Computed values

DD-PBE0 run on O interstitial in amorphous In-Ga-Zn-O (In:Ga:Zn = 1:2:1) (remark: a learned potential made the glass; not checked against measurements, and a related check on crystals missed) finished: standard deviation over sites of the transition level (0/-2) = 0.22 eV, standard deviation over sites of the transition level above valence band (0/-2) = 0.27 eV
HSE06 hybrid DFT run on single Cl-for-O substitution in an amorphous oxide with cation composition In:Ga:Zn = 3:2:1 (remark: a learned potential made the glass; not checked against measurements; some of its traps are shallow in r2SCAN, and may ionise in a larger cell) finished: standard deviation over sites of the transition level (+1/-1) = 0.35 eV
HSE06 (relaxed in HSE06) run on V_O containing one H in amorphous In_2Ga_3Zn_1O_x (remark: a learned potential made the glass; not checked against measurements; the RPA puts such levels lower in energy; some of its traps are shallow in r2SCAN, and may ionise in a larger cell) finished: standard deviation over sites of the transition level (+1/-1) = 0.28 eV, standard deviation over sites of the transition level (+1/-1, after any downhill hop at each charge) = 0.25 eV
HISS run on O interstitial in amorphous In-Ga-Zn-O (In:Ga:Zn = 2:1:3) (remark: a learned potential made the glass; not checked against measurements, and a related check on crystals missed) finished: standard deviation over sites of the transition level (0/-2) = 0.29 eV, standard deviation over sites of the transition level above valence band (0/-2) = 0.25 eV